optB88-vdW//rev-vdW-DF2 predicts that SiCl4* → SiCl3* + Cl* on O-precovered, Si-terminated tetragonal MoSi2(112) (12.1 O/nm²) (1.24 nm² cell) (remark: the same calculation in rev-vdW-DF2 missed its lab check on clean surfaces' barriers; the surface itself rearranges; the layer rearranges into a lower form than its reference; the layer has a lower arrangement that the search missed; may include a further rebuilding of the surface) has an activation energy of the reverse reaction from the separately adsorbed products of 1.87 eV.

optB88-vdW//rev-vdW-DF2 gives the reaction H2* → 2 H* on Ru(0001) precovered with 1.3 cymene per nm² (1.59 nm² cell, cymene: p-cymene) (remark: the same calculation in rev-vdW-DF2 missed its lab check on clean surfaces' barriers; the top lies below the separated reactants or products) an activation energy of the reverse reaction from the separately adsorbed products of 0.76 eV and a transition-state energy relative to the gas-phase reactant of -0.37 eV.

RPBE//rev-vdW-DF2 predicts that the breakdown of surface-bound Al(CH3)3 to adsorbed Al(CH3)2 and CH3 fragments on Al-terminated θ-CuAl2(001) already covered by 2.2 × 10¹⁴ acac ligands/cm² (1.83 nm² cell, acac: acetylacetonate) (remark: the surface itself rearranges; the layer rearranges into a higher form than its reference, and a lower one may exist; the layer has a lower arrangement that the search missed; the barrier may be too low, as DFT didn't follow the whole path; getting through the layer probably has a higher barrier) has an activation energy of the reverse reaction from the separately adsorbed products of 0.88 eV.

RPBE//rev-vdW-DF2 predicts that the bond-breaking step Si2H6* → SiH3SiH2* + H* on fluorine-precovered molybdenum (110), 10.7 F nm⁻² (1.12 nm² cell) (remark: the layer rearranges into a higher form than its reference, and a lower one may exist; the layer has a lower arrangement that the search missed) has an activation energy of the reverse reaction from the separately adsorbed products of 2.32 eV.